[DD-PBE0 on HSE06 geometries] AlN, Al-site Ta, charge 0, spin 1, about C3v symmetry, nucleus: N with 3 Al at 1.87 to 1.88 Å and 1 Ta at 2.21 Å, 2.21 Å from the atom with the most spin: ¹⁴N Fermi contact hyperfine constant = -2.87 MHz, ¹⁴N dipolar HFCC A_dip (A∥ = A_iso + 2A_dip) = -0.85 MHz, e²Qq/h (¹⁴N) = 0.46 MHz, ∫(ρ↑ − ρ↓) dV over the atom's Voronoi cell = 0.083 electrons
[PBEsol on HSE06 geometries] cubic BN, B-site vanadium, charge -1, spin 3/2, about C3v symmetry, nucleus: N with 4 B at 1.53 to 1.57 Å, 4.03 Å from the atom with the most spin, mean of 3 alike: ¹⁴N Fermi contact hyperfine constant = 5.30 MHz, ¹⁴N dipolar HFCC A_dip (A∥ = A_iso + 2A_dip) = 0.13 MHz, e²Qq/h (¹⁴N) = -0.42 MHz, ∫(ρ↑ − ρ↓) dV over the atom's Voronoi cell = 0.009 electrons
[HSE06] GaN, vacancy-Mn pair (V_N–Mn_Ga), charge +3, spin 2, about Cs symmetry, nucleus: N with 1 Mn at 1.88 Å and 3 Ga at 1.93 to 1.99 Å, 1.88 Å from the atom with the most spin, mean of 2 alike: ¹⁴N Fermi contact hyperfine constant = 0.17 MHz, ¹⁴N dipolar HFCC A_dip (A∥ = A_iso + 2A_dip) = -1.28 MHz, e²Qq/h (¹⁴N) = -1.17 MHz, EFG asymmetry parameter η = 0.64, ∫(ρ↑ − ρ↓) dV over the atom's Voronoi cell = 0.013 electrons, l = 0 projected spin population in the atom's PAW sphere = -0.001 electrons